Calculated properties

barium tetratitanate (space group Pmmn, No. 59), self-trapped electron by r²SCAN => EST 0.24 eV, Ec − Et 0.96 eV, lattice deformation energy 0.72 eV, migration barrier 0.05 eV
HfZrO4 (space group Pc), La on Hf's site next to Ta on Hf's site, an ordered alloy by r²SCAN => (0/+1) CTL above the VBM 0.01 eV, acceptor ionization energy (−1/0) 4.10 eV, (−2/−1) CTL above the VBM 4.27 eV
NaCl-type barium selenide, H interstitial defect (H_i) by r2SCAN+rVV10 with HSE06 band edges => (−1/+1) CTL above the VBM 1.66 eV, (−1/+1) CTL below the CBM 1.15 eV
In1 Pd2 Sc2 (100) (space group P4/mbm, No. 127), outermost layer half a plane of In, subsurface Pd by r²SCAN => average surface stress (fxx + fyy)/2 (positive in tension) 1.3 N/m
Ca1 Si1 Zn1 (space group P63/mmc, No. 194), interstitial Ca diffusion, path: the easiest by r2SCAN on a learned potential's paths => migration barrier 0.78 eV
SrHfO3 (space group Pnma), Nb on Hf's site by r2SCAN with HSE06 band edges (remark: further charges may be stable) => number of unpaired electrons (q = +1) 0.00, number of unpaired electrons (q = 0) 1, number of unpaired electrons (q = -1) 2, number of unpaired electrons (q = -2) 3
zinc arsenate (space group P21/c, No. 14), N-on-O substitution (N_O), crystallographic site 4e, x/a = 0.18, y/b = 0.63, z/c = 0.75 by HSE06 => (0/+1) CTL above the VBM 0.75 eV, donor ionization energy (0/+1) 3.63 eV, acceptor ionization energy (−1/0) 2.47 eV, (−1/0) CTL below the CBM 1.91 eV
Ba1 Cu1 La1 Te3 (001) (space group Pnma, No. 62), outermost layer Ba, subsurface Te, from the bulk band edges by HSE06 => IP 3.5 eV